| Crystal | Space group | Case | Method | Remark | Result |
|---|---|---|---|---|---|
| rutile titanium dioxide | P4_2/mnm | Ta replacing Ti | r2SCAN with HSE06 band edges + a polaron self-interaction correction | such peaks were too low in GaN; this method missed its lab check on levels | peak photon energy emitted if hole capture by the 0 charge state is radiative 2.58 eV |
| B-tantalum pentoxide | - | Pt replacing Ta | r2SCAN with HSE06 band edges | such peaks were too low in GaN | free-to-bound emission peak (radiative electron capture, initial q = 0) 2.31 eV |